Computed values

| compound | symmetry | theory | result |
|---|---|---|---|
| MgCaGeO4 | Pnma, orthorhombic | hybrid DFT (HSE06) | HSE06 conduction-band complexity factor 1; HSE06 conduction-band effective mass in the light-mass direction 0.40 m₀; m_e* (HSE06, heaviest direction) 0.46 m₀; minimum same-k energy spacing from the lowest conduction band to the next near the conduction band minimum in HSE06 1.2 eV; assured electron Fermi-surface complexity factor N_v*K* at the HSE06 level 1; assured conduction-band density of states effective mass at the HSE06 level 0.43 m₀ |
| La3NiPt | R3 | DFT (r2SCAN) | mass density 8.30 g/cm3; E_hull (compound itself excluded from the hull) 33 meV/atom; atomization energy per atom 5.05 eV/atom; density of states at the Fermi level 0.96 per eV per atom |